DFT results

Within HSE06+BSE, CClP (I4mm) (at 1.5 GPa) is found to have a binding energy of the lowest Q = 0 exciton of 2.332 eV and an energy of the lowest optically active exciton of 3.550 eV.
Within HSE06+BSE, BaSr3Zr4O12 (P-42m) is found to have a binding energy of the lowest Q = 0 exciton of 0.525 eV and a BSE refractive index at 589 nm of 2.183.
delafossite silver aluminate (R-3m) (+1.5% uniaxial strain along [11-20], other dimensions held) was studied in HSE06+BSE, where its binding energy of the lowest Q = 0 exciton equals 0.420 eV, its energy of the lowest optically active exciton equals 3.911 eV, its strong optical absorption onset E_onset at 10 μm⁻¹ equals 3.688 eV, its reflectivity R(λ = 589 nm) equals 17.84 % and its n(589 nm) equals 2.462.
Ga2F3 (C2/m) was studied in G0W0+BSE, where its binding energy of the lowest Q = 0 exciton equals 0.539 eV, its energy of the lowest optically active exciton equals 4.026 eV, its reflectivity R(λ = 589 nm) equals 12.24 % and its n(589 nm) equals 2.077.
SrHOF (P63mc) (+3% shear strain between [1-100] and [11-20]) was studied in HSE06+BSE, where its binding energy of the lowest Q = 0 exciton equals 1.222 eV, its energy of the lowest optically active exciton equals 5.376 eV and its BSE refractive index at 589 nm equals 1.655.
Within G0W0+BSE, BaSrO4 (C2/m) (at 4 GPa) is found to have a binding energy of the lowest Q = 0 exciton of 1.720 eV, a reflectivity R(λ = 589 nm) of 8.758 % and a n(589 nm) of 1.841.
ScHI2 (R3m) (+1.5% shear strain between [1-100] and [0001]) was studied in HSE06+BSE, where its binding energy of the lowest Q = 0 exciton equals 0.423 eV, its energy of the lowest optically active exciton equals 2.869 eV and its BSE refractive index at 589 nm equals 2.925.
Within HSE06+BSE, ScInSe2O8 (P-3m1) (remark: doubtful: the result may have an error that comes from the set-up or the analysis) is found to have a binding energy of the lowest Q = 0 exciton of 0.891 eV and an energy of the lowest optically active exciton of 3.308 eV.
C5H3Cl2N (Fmm2) was studied in G0W0+BSE, where its binding energy of the lowest Q = 0 exciton equals 1.962 eV, its energy of the lowest optically active exciton equals 4.903 eV and its BSE refractive index at 589 nm equals 1.758.
Within HSE06+BSE, AsNO (I212121) is found to have a binding energy of the lowest Q = 0 exciton of 0.922 eV, an energy of the lowest optically active exciton of 3.744 eV and a BSE refractive index at 589 nm of 2.029.
Within HSE06+BSE, Ba2Al3GaO8 (P3) is found to have a binding energy of the lowest Q = 0 exciton of 0.847 eV and a BSE refractive index at 589 nm of 1.771.
SiCl3 (R-3) was studied in HSE06+BSE, where its binding energy of the lowest Q = 0 exciton equals 2.068 eV, its energy of the lowest optically active exciton equals 4.453 eV, its strong optical absorption onset E_onset at 10 μm⁻¹ equals 4.602 eV, its reflectivity R(λ = 589 nm) equals 7.532 % and its n(589 nm) equals 1.756.
As2SO2 (C2) was studied in HSE06+BSE, where its binding energy of the lowest Q = 0 exciton equals 0.664 eV, its energy of the lowest optically active exciton equals 3.324 eV and its BSE refractive index at 589 nm equals 2.404.
Within HSE06+BSE, Cs2HfF4Br2 (C2/m) is found to have a binding energy of the lowest Q = 0 exciton of 1.994 eV, an energy of the lowest optically active exciton of 4.324 eV and a BSE refractive index at 589 nm of 1.757.
Bi2SiN2O2 (P-3m1) was studied in G0W0+BSE, where its binding energy of the lowest Q = 0 exciton equals 0.286 eV.
ytterbium oxychloride (R-3m) (-2% uniaxial strain along [11-20]) was studied in HSE06+BSE, where its binding energy of the lowest Q = 0 exciton equals 0.907 eV, its energy of the lowest optically active exciton equals 5.819 eV and its BSE refractive index at 589 nm equals 1.984.